DFT results

Task: estimate the HSE06 result for the complex formed by a substitutional indium dopant and a substitutional zinc dopant in silicon (charge 0, spin 1/2, about Cs symmetry, nucleus: Si with 1 Zn at 2.32 Å and 3 Si at 2.33 to 2.36 Å, 4.07 Å from the atom with the most spin) (remark: the cell is far too small for this state; rough, as it's sensitive to the k-mesh; the isotropic part lacks core polarization).
Answer: principal ²⁹Si hyperfine value (smallest in size) 9.67 MHz, principal ²⁹Si hyperfine value (middle in size) 12.4 MHz and principal ²⁹Si hyperfine value (largest in size) 14.6 MHz